Calculated properties

Within DFT-PBEsol, the (112̄0) facet of NdCuSi (P6₃/mmc, hexagonal) (4.1 Å film) is found to have a specific surface energy of 1.42 J/m^2.
Within DFT-r2SCAN, scheelite-type ScVO₄ (I4₁/a, tetragonal) (remark: doubtful) is found to have an effective mass of electrons of 3.55 m0.
Within DFT-r2SCAN, Pb substituting for In (PbIn) in Y₆In₂O (Fm3̄m, cubic) (1 in 8) is found to have a cell parameter a of 9.688 Å, an average bond length at the dopant site (12 nearest neighbors) of 3.438 Å and a relative change in volume per atom of 0.179 %.
Within r2SCAN+SOC, Y₂CuGa (P4/mmm, tetragonal) is found to have a theoretical bandgap of 0.00 eV.